Relaxed structures from a DFT study of these cases:
- bulk wurtzite Ga0.67Sc0.33N; ordered alloy with zigzag chains of the rarer cation, stress-free
- bulk fcc Cu; stress-free
- a shorted capacitor of wurtzite Ga0.67Sc0.33N (0001) between Cu(111) electrodes; 8 cation planes thick, ordered alloy with zigzag chains of the rarer cation, fcc Cu strained to fit the film, abrupt single-domain model

They can include metastable forms, forms that only their symmetry keeps from distorting, and reference structures, such as a clean host or a free molecule. Many lattices were held, and may come from another functional. Learned potentials proposed many of the starting structures, and made any amorphous part.

A periodic stack of film and electrode (80 Cu, 48 Ga, 72 N and 24 Sc atoms), relaxed in r2SCAN+rVV10 with its third lattice vector free:
224
Lattice="0 9.9162 0 -8.5869 4.9581 0 2.9642 1.8334 31.4368" pbc="T T T"
Ga -2.954 8.176 0.045
Ga -5.821 6.61 0.081
N -0.065 3.18 1.928
N -0.029 6.678 1.891
N -2.898 11.648 1.908
N -5.759 13.054 1.91
N -5.766 6.67 2.023
N -2.885 8.111 1.99
N -3.042 4.906 2.108
N -5.929 9.877 2.123
N -0.209 9.893 2.077
Sc -6.742 4.902 2.511
Sc -3.867 9.877 2.506
Ga -1.081 1.661 2.591
Ga -3.935 3.224 2.588
Sc -1.003 4.936 2.563
Ga -3.919 6.596 2.612
Ga -6.813 8.191 2.599
Ga -1.052 8.191 2.589
Ga -6.799 11.565 2.591
N -1.147 1.724 4.533
N -4.012 3.15 4.53
N -6.878 8.118 4.545
N -1.127 8.116 4.536
N -6.873 11.637 4.532
N -6.708 4.912 4.644
N -3.995 6.667 4.557
N -3.835 9.872 4.639
N -0.98 4.922 4.673
Sc -3.033 4.906 5.117
Sc -5.887 9.875 5.089
Sc -0.166 9.881 5.107
Ga -0.116 3.233 5.193
Ga -5.838 6.598 5.169
Ga -0.108 6.605 5.193
Ga -2.966 8.192 5.172
Ga -2.978 11.554 5.175
Ga -5.841 13.149 5.178
N -0.052 3.163 7.134
N -5.775 6.668 7.121
N -0.047 6.671 7.134
N -2.908 8.123 7.122
N -2.912 11.625 7.123
N -5.773 13.079 7.124
N -3.067 4.913 7.237
N -5.929 9.875 7.219
N -0.203 9.876 7.231
Sc -6.748 4.917 7.709
Sc -1.026 4.917 7.713
Sc -3.89 9.872 7.707
Ga -1.077 1.639 7.763
Ga -3.938 3.23 7.762
Ga -3.937 6.6 7.756
Ga -6.797 8.194 7.755
Ga -1.074 8.195 7.761
Ga -6.797 11.554 7.762
N -4.002 6.665 9.706
N -6.865 8.127 9.706
N -1.14 8.125 9.71
N -6.865 11.62 9.71
N -1.142 11.623 9.711
N -4.003 13.082 9.71
N -0.997 4.916 9.837
N -3.858 9.874 9.833
N -6.717 14.832 9.833
Ga -0.115 3.232 10.344
Sc -3.037 4.916 10.318
Ga -5.84 6.601 10.341
Ga -0.117 6.599 10.344
Ga -2.978 8.19 10.344
Sc -5.897 9.873 10.321
Sc -0.171 9.874 10.313
Ga -2.978 11.557 10.345
Ga -5.84 13.146 10.344
N -0.044 3.166 12.291
N -5.769 6.675 12.288
N -0.045 6.672 12.292
N -2.905 8.122 12.29
N -2.906 11.631 12.291
N -5.769 13.079 12.29
N -0.197 9.877 12.441
N -3.062 4.919 12.453
N -5.922 9.877 12.453
Sc -1.007 4.919 12.893
Ga -3.941 6.616 12.942
Ga -6.802 8.182 12.942
Ga -1.076 8.184 12.94
Sc -3.866 9.876 12.891
Ga -6.802 11.572 12.943
Ga -1.074 11.57 12.94
Ga -3.941 13.138 12.942
Sc -6.73 14.835 12.885
N -4.019 6.695 14.887
N -6.879 8.108 14.888
N -1.148 8.114 14.885
N -6.88 11.646 14.888
N -1.148 11.642 14.885
N -4.018 13.06 14.888
N -0.981 4.92 15.018
N -3.837 9.878 15.01
N -6.692 14.836 15.002
Sc -3.051 4.92 15.408
Sc -5.901 9.877 15.415
Sc -0.166 9.878 15.431
Ga -0.118 3.231 15.541
Ga -5.844 6.606 15.549
Ga -0.118 6.609 15.543
Ga -2.973 8.193 15.54
Ga -2.972 11.562 15.54
Ga -5.844 13.149 15.546
N -0.065 3.172 17.497
N -3.101 4.923 17.501
N -5.786 6.676 17.512
N -0.064 6.673 17.503
N -2.909 8.137 17.494
N -5.943 9.879 17.511
N -0.193 9.882 17.524
N -2.91 11.623 17.497
N -5.785 13.084 17.506
Sc -1.082 4.922 18.03
Sc -3.922 9.878 18.057
Sc -6.772 14.837 18.104
Ga -3.922 6.594 18.172
Ga -6.807 8.232 18.177
Ga -1.058 8.236 18.213
Ga -6.802 11.528 18.172
Ga -1.057 11.529 18.206
Ga -3.924 13.169 18.169
Cu -6.217 9.87 20.341
Cu 0.225 3.663 20.445
Cu 0.223 6.164 20.445
Cu -6.219 7.386 20.508
Cu -1.939 7.388 20.491
Cu 0.196 8.63 20.521
Cu -1.934 9.868 20.5
Cu 0.199 11.115 20.517
Cu -6.218 12.359 20.5
Cu -1.938 12.355 20.492
Cu -1.918 4.914 20.644
Cu -4.079 6.152 20.607
Cu -4.074 8.623 20.604
Cu -4.075 11.113 20.6
Cu -4.079 13.592 20.6
Cu -6.243 14.832 20.718
Cu 0.928 2.422 22.612
Cu -1.197 3.645 22.63
Cu 0.93 4.902 22.55
Cu -1.198 6.162 22.634
Cu 0.927 7.384 22.606
Cu -5.519 8.636 22.619
Cu -5.522 11.083 22.607
Cu -1.226 11.093 22.636
Cu -3.356 4.904 22.675
Cu -5.508 6.17 22.677
Cu -3.344 7.393 22.674
Cu -1.227 8.626 22.659
Cu -3.349 9.86 22.67
Cu 0.888 9.861 22.664
Cu -3.344 12.332 22.655
Cu -5.507 13.557 22.669
Cu 1.648 3.655 24.679
Cu -0.489 4.887 24.689
Cu -2.623 6.138 24.73
Cu 1.646 6.119 24.675
Cu -4.773 7.383 24.729
Cu 1.634 8.593 24.697
Cu -4.775 9.836 24.737
Cu 1.635 11.086 24.71
Cu -4.781 12.296 24.693
Cu -0.493 12.306 24.729
Cu -2.621 13.551 24.71
Cu -4.787 14.808 24.694
Cu -0.498 7.372 24.751
Cu -2.631 8.609 24.818
Cu -0.506 9.841 24.792
Cu -2.628 11.07 24.776
Cu 2.361 2.417 26.739
Cu 2.369 7.342 26.747
Cu 2.345 9.823 26.717
Cu -4.068 13.55 26.708
Cu 0.216 3.639 26.783
Cu -1.924 4.875 26.779
Cu 2.376 4.879 26.788
Cu -4.053 6.127 26.774
Cu 0.223 6.111 26.81
Cu -4.062 11.064 26.842
Cu -1.929 7.359 26.928
Cu -4.06 8.59 26.927
Cu 0.218 8.589 26.89
Cu 0.216 11.067 26.887
Cu -1.909 12.306 26.862
Cu -1.919 9.842 26.987
Cu -5.496 13.569 28.712
Cu -5.535 16.016 28.686
Cu -3.397 12.388 28.822
Cu -3.406 14.771 28.783
Cu 0.959 4.858 28.871
Cu -1.201 6.063 28.889
Cu 1.003 7.316 28.889
Cu -5.542 8.58 28.896
Cu 1.002 9.841 28.927
Cu -5.524 11.109 28.872
Cu 0.954 12.338 28.858
Cu -1.215 13.599 28.883
Cu -3.435 7.268 29.049
Cu -1.176 8.552 29
Cu -3.406 9.88 28.996
Cu -1.196 11.164 29.069
N 1.796 3.589 30.65
N -3.904 13.466 30.604
N -1.071 4.978 30.675
N 1.97 6.776 30.818
N 1.837 10.002 30.755
N -1.017 8.471 30.934
N -3.886 9.962 30.899
N -3.751 6.777 31.027
N -0.903 11.675 31.053
Ga 2.835 5.092 31.412
Sc -0.065 6.709 31.406
Ga 2.851 8.452 31.369
Sc -2.944 11.725 31.422
Sc 2.784 11.761 31.376
Ga -0.029 13.385 31.399
Ga -2.89 14.983 31.396
